First-principles data

transition-state theory on rev-vdW-DF2//r2SCAN+rVV10 predicts that the reaction Mo(NtBu)2(NMe2)2 → Mo(NtBu)2(NMe2)* + NMe2* (Mo(NtBu)2(NMe2)2 = bis(tert-butylimido)bis(dimethylamido)molybdenum) on bare Pt(111) (1.07 nm² cell, gas at 10 Pa) (remark: this method missed its lab check on sticking probabilities; its electronic state is in doubt; the product can fall back, so it assumes a further step that takes 1 s; the saddle may be that of another motion) has a common logarithm of the net per-site reaction rate in s⁻¹ at 150 °C, competition from other reactions ignored of 2.9, a common logarithm of the net per-site reaction rate in s⁻¹ at 250 °C, competition from other reactions ignored of 2.5, a common logarithm of the net per-site reaction rate in s⁻¹ at 350 °C, competition from other reactions ignored of 2.2 and a common logarithm of the net per-site reaction rate in s⁻¹ at 450 °C, competition from other reactions ignored of 1.6.

r2SCAN-D4//PBE0-D3(BJ) gives the gas-phase reaction PH2(NEt2) → PH3 + EtN=CHMe (remark: not checked against measurements) a heat of reaction at 298 K (ΔH, negative if exothermic) of 51.7 kJ mol⁻¹.